With rev-vdW-DF2//r²SCAN+rVV10, we obtain for the etch step *AlF + *O + HF(g) + HF(g) → *AlF-F + *O-H + HF(g) (HF splitting its H-F bond over AlF and O, with a second HF as the proton's relay) on amorphous Al2O3 slab carrying 7.2 F atoms per nm² of surface (one Al at the site, coordinated before reaction to one F (1.78 Å) and four O (1.80, 1.88, 1.88, 1.88 Å), cell area 1.11 nm²) (remark: not checked against measurements; one patch of a glass that a learned potential made; one site of one small amorphous model; other bonds change too; the surface is metastable, as it has a lower form) a reaction energy ΔE at the most favourable site found (isolated reactants to isolated products) of -1.35 eV.
Calculations on the reaction SiHC(CH3)(NCH3)2* → Me-amd* + SiH* on Ni/Si-terminated NiSi(010) (axes b < a < c) (Me-amd: N,N'-dimethylacetamidinate) with harmonic transition-state theory on RPBE//rev-vdW-DF2 yield a log₁₀ of the forward rate constant kf (s⁻¹) at 200 °C of 9.7, a log₁₀ of the forward rate constant kf (s⁻¹) at 300 °C of 10.4, a log₁₀ of the forward rate constant kf (s⁻¹) at 400 °C of 10.8 and a log10 of the reverse reaction rate per site in s⁻¹ at unit coverages and 300 °C of -1.3.
Calculations on interstitial O near the interface of Al2O3 on As-terminated In0.5Ga0.5As(001) (2.9 Å into the amorphous Al2O3 from interface 1, the upper As-terminated (001) face of In0.5Ga0.5As against Al2O3, bonded to 3 Al at charge -2) with TASK (remark: one site in one model; shallow levels aren't counted; includes a wider rearrangement of the stack; the defect moves or rebonds away from this site) yield an equilibrium defect charge state across the full band gap of In0.5Ga0.5As of -2 e.
With r²SCAN on HSE06 geometries, we obtain for the Y_Zr-Al_Si associate in zircon-type ZrSiO4 (charge -1, spin 1/2, about Cs symmetry, nucleus: Si with 4 O at 1.62 to 1.63 Å, 3.51 Å from the atom with the most spin, mean of 2 alike) a net unpaired spin inside the atomic Voronoi polyhedron of -0.001 electrons.
With a mean-field microkinetic model on r²SCAN+rVV10//rev-vdW-DF2 (worse than guessing on published processes), we obtain for thermal ALD of Rh on Rh(100) using Rh(hfac)(CO)2 followed by H2 (doses: 10 Pa for 2 s then 100 Pa for 10 s, with 5 s purges, hfac: hexafluoroacetylacetonate) (remark: this model missed its lab check; the model has no sink for the precursor's carbon, so any that stays limits growth; no sign that the precursor is stable) an atomic layer deposition window, upper temperature (scanned 50–400 °C) of 400 °C.
With r²SCAN ΔSCF on r²SCAN+rVV10 geometries, we obtain for a surface Zn atom (bonded to 3 F and O, and to Cl of the adsorbate; 1.3 Å below the adsorbate-free surface's top heavy atom) beside intact adsorbed MoO2Cl2 on fluorinated wurtzite ZnO(10-10) slab, 11.9 F per nm² (adsorbed at an areal density of 0.75/nm²) (remark: its lab check passed, but had no case like this; the surface is metastable, as it has a lower form; partly dissociated, with a bond stretched by over 18%; at best metastable, as a reacted form is lower; a bond of the surface opens) a Zn 2p3/2 binding energy shift relative to the substrate peak of 0.37 eV, an initial-state Zn 2p3/2 chemical shift referenced to the substrate signal of -0.40 eV and a ΔBE_final(Zn 2p3/2) vs. substrate peak of 0.77 eV.
Calculations on Sc on W's site in WO3 (P21/c) with HSE06 (remark: this charge state isn't settled) yield a minimum Sc–O interatomic distance in charge state 0 of 1.95 Å, an off-center distance of the Sc dopant, charge state 0 of 0.42 Å, a minimum Sc–O interatomic distance in charge state -3 of 1.98 Å and an off-center distance of the Sc dopant, charge state -3 of 0.06 Å.
Calculations on Si on P's site in zinc-blende GaP (F-43m) (net spin 1 μB at charge 0 and 0 μB at charge -1) with HSE06 (remark: from an extrapolated curve; such values missed their lab check) yield a lattice relaxation energy in charge state 0, starting from the relaxed structure of charge state -1 of 0.10 eV and a HR factor, q = 0, starting at the q = -1 geometry of 4.8.